crystal & symmetry & system & method & remark & result \\
\hline
hafnium carbide & Fm$\bar{3}$m & Cl$_{i}$ diffusion, at rest Cl takes a site of C and pushes that atom out, under 1 bar of Cl2, as if the solution stayed dilute and no compound formed & RPBE + harmonic transition-state theory on rescaled r2SCAN geometries and vibrations & not checked against measurements; a lower path may have been missed & base-10 logarithm of the permeability in atoms per meter per second at 100 °C -112.3; base-10 logarithm of the permeability in atoms per meter per second at 400 °C -54.6; base-10 logarithm of the permeability in atoms per meter per second at 800 °C -27.8 \\
In-Zn-O in the amorphous phase (In:Zn at. ratio 1:5) & - & Zn atom (bonded to 4 O at 1.93 to 2.03 Å), defect-free, quenched sample 6 & HSE06 on r2SCAN geometries & such values missed their lab check; a learned potential made the glass & zinc-67 quadrupolar coupling C_Q 12.6 MHz \\
clean monoclinic ZrO$_{2}$(001) & - & ordered monolayer of the thiol C4H10S (R-SH → RS* + H*, R = butyl, H* on a surface anion), 3.73 molecules per nm², 1 per cell & rev-vdW-DF2 & this kind of calculation missed its lab check; such tilts were far too large & chain tilt θ$_{t}$ away from the perpendicular to the surface 41 degrees \\
gas-phase reaction TaH$_{2}$Cl$_{3}$ + H$_{2}$ → TaH$_{3}$Cl$_{2}$ + HCl & - & - & transition-state theory with Eckart tunneling on PBE0-D3(BJ)//ωB97X-D3(BJ) & the same calculation in ωB97M-V missed its lab check on rates & base-10 logarithm of the limiting high-pressure rate constant k$_{∞}$ in cm³ molecule⁻¹ s⁻¹ at 100 °C -29.5; base-10 logarithm of the limiting high-pressure rate constant k$_{∞}$ in cm³ molecule⁻¹ s⁻¹ at 200 °C -25.6; base-10 logarithm of the limiting high-pressure rate constant k$_{∞}$ in cm³ molecule⁻¹ s⁻¹ at 300 °C -23.1; base-10 logarithm of the limiting high-pressure rate constant k$_{∞}$ in cm³ molecule⁻¹ s⁻¹ at 400 °C -21.3 \\
molybdenum disulfide & - & recoiling S atom, 2H polytype, bonded to 3 Mo, 150-atom cell at 0 K, at r2SCAN+rVV10's lattice, kicked about 3° off the line of one of its bonds, away from that neighbour, 98° from pointing at a bonded neighbour, 133° from the c axis, on a line that passes 0.2 Å from the S atom 4.8 Å ahead, one trajectory after a recoil of 9.09 eV & r2SCAN molecular dynamics & - & excess potential energy over the defect-free crystal at t = 4.37 fs 0.53 eV; excess potential energy over the defect-free crystal at t = 5.93 fs 0.88 eV; excess potential energy over the defect-free crystal at t = 9.18 fs 1.73 eV; excess potential energy over the defect-free crystal at t = 12.61 fs 2.67 eV; excess potential energy over the defect-free crystal at t = 18.29 fs 4.10 eV; excess potential energy over the defect-free crystal at t = 27.29 fs 5.77 eV \\
gallium nitride & - & pair made of beryllium replacing gallium and a gallium-site vacancy, in its lowest form at each charge & DD-r2SCAN & the pair may not be bound; not checked against measurements & charge-state transition level (-2/-3) referenced to the VBM 2.51 eV; pressure coefficient of the (-2/-3) transition level relative to the valence band maximum 6 meV/GPa; pressure derivative of the (-2/-3) level depth below the conduction-band minimum 31 meV/GPa \\
H/Ge(110) surface, H-covered everywhere but the reaction site & - & reaction BH2* + H* → BH* + H2(g) (elimination from an adsorbed fragment; the group's H leaves with the other site's H, and its B atom bonds to that site) at two bonded surface atoms (Ge-BH2 and Ge-H), 1.36 nm² cell & RPBE//r2SCAN+rVV10 & not checked against measurements; other bonds change too & reaction energy to the separated products 1.16 eV \\
perfect crystal of hcp Ru & - & pulled normal to (11-22) at 0 K with the lateral lattice held and no shear, in its smallest cell, which allows no slip & r2SCAN & not checked against measurements & theoretical tensile strength from the maximum of the normal stress–strain curve 48.4 GPa \\